DFT results

formula	case	functional	remark	result
Si(001)–Si4O5N2 interface	Si atom (bonded to 2 O at 1.66 to 1.75 Å, 1 N at 1.72 Å and 1 Si at 2.58 Å; 1.8 Å from the defect's centre; 1.3 Å into the amorphous Si4O5N2 from the interface) at an N vacancy (charge +1; 0.4 Å into the amorphous Si4O5N2 from the interface) in a stack	HSE06 ΔSCF	atoms' shifts narrowly missed their lab check; one small model of the interface; atoms move off their sites; the frozen core made Si's shifts 12% too large in test molecules; includes this model's interface dipole	Si 2p core-level shift relative to the mean binding energy inside defect-free Si 3.62 eV
SiO2 on Si(001) under 1.5% biaxial compression	Si atom (bonded to 3 Si at 2.34 to 2.40 Å; 3.5 Å from the defect's centre; 7.6 Å into the Si from the interface) at a Si vacancy (charge -2; 7.7 Å into the Si from the interface) in a stack	r2SCAN ΔSCF on HSE06 geometries	atoms' shifts narrowly missed their lab check; one small model of the interface; the frozen core made Si's shifts 12% too large in test molecules	Si 2p core-level shift relative to the mean binding energy inside defect-free Si -1.04 eV
Si0.5Ge0.5 grown pseudomorphically on Si(001)	Si atom (bonded to 2 Si at 2.37 to 2.50 Å and 1 Ge at 2.42 Å; 2.0 Å from the defect's centre; 2.1 Å into the Si0.5Ge0.5 from the interface) at a Ge vacancy (charge -1; spin moment 1 μB; 3.5 Å into the Si0.5Ge0.5 from the interface) in a stack	HSE06 ΔSCF	atoms' shifts narrowly missed their lab check; one small model of the interface; the mean of any spin-split line; includes a move of the unpaired electrons, which photoemission may not show; the frozen core made Si's shifts 12% too large in test molecules	ΔBE (Si 2p, same atom, with defect minus without) -0.12 eV
SiO2 on the polar faces of GaN	Si atom (bonded to 4 O at 1.61 to 1.63 Å; 2.9 Å from the defect's centre; 5.3 Å into the amorphous SiO2 from the interface at the N face (000-1) of GaN) at an O vacancy (charge +2; 2.7 Å into the amorphous SiO2 from the interface at the N face (000-1) of GaN) in a stack	r2SCAN ΔSCF on HSE06 geometries	atoms' shifts narrowly missed their lab check; one small model of the interface; the frozen core made Si's shifts 12% too large in test molecules	ΔEB(Si 2p) referenced to the average line position inside the a-SiO2 layer without the defect 0.60 eV